First-principles data

| formula | system | theory | remark | result |
|---|---|---|---|---|
| adsorbed CH3 on Al-terminated Al3Ta(110) carrying 7.2 pre-adsorbed Br per nm² | lateral cell area: 1.4 nm² | rev-vdW-DF2 | the surface itself rearranges; the layer rearranges into a lower form than its reference; may include a further rebuilding of the surface | minimum adsorbate–surface C–Al distance 1.97 Å; intramolecular C–H bond length of the adsorbed species 1.10 Å |
| CH3C(CH2)CH3 adsorbate on the Al termination of θ-CuAl2(001) with an existing nitrogen adlayer of 8.2 atoms nm⁻² | lateral cell area: 1.46 nm² | rev-vdW-DF2 | the surface itself rearranges; the layer rearranges into a higher form than its reference, and a lower one may exist; the layer has a lower arrangement that the search missed; the search may have missed a lower arrangement of the layer; may include a further rebuilding of the surface | minimum adsorbate–surface C–Al distance 2.00 Å; longest C-C bond length in the adsorbate 1.55 Å |